First-principles data

PBEsol predicts that a neutral Pt vacancy (8-fold site) in SrPt5 (P6/mmm) (36-atom cell, Sr-rich) has a formation energy of 1.5 eV. PET-OMat-S (machine-learned potential) gives neutral antisite Hg on the Te sublattice (next to 1 Hg and 3 Mg) in ordered Hg0.5Mg0.5Te (R3m) (28-atom cell, from the pure elements) a formation energy of 1.9 eV. N12 gives a neutral N interstitial defect in La3Sb (Pm-3m) (32-atom cell, Sb-rich) (remark: doubtful: it includes the strain energy of another functional's geometry) a formation energy of -2.1 eV. r2SCAN+SOC predicts that a neutral In-site vacancy (site 2 of 6) in In6P2As3Sb (P3m1) (36-atom cell, from the pure elements) (remark: doubtful: it includes the strain energy of another functional's geometry) has a formation energy of 1.9 eV. r2SCAN predicts that a neutral Hf-site vacancy (8-fold site) in FeRu4Hf3 (P4/mmm) (32-atom cell, from the pure elements) has a formation energy of 5.4 eV. PET-OMAD-S (machine-learned potential) gives a neutral Ti vacancy in HfTi4N4 (I4/m) (36-atom cell, from the pure elements) a formation energy of 4.0 eV. PBEsol predicts that neutral antisite Pt on the Al sublattice (next to 6 Al, 6 Ni and 2 Pt) in Al6Ni5Pt (Pmmm) (24-atom cell, from the pure elements) has a formation energy of 0.7 eV. r2SCAN+rVV10 predicts that a neutral S-site vacancy (site 2 of 5) in ordered W0.75Mo0.25S1.25Te0.75 (Pm) (24-atom cell, from the pure elements) has a formation energy of 3.8 eV.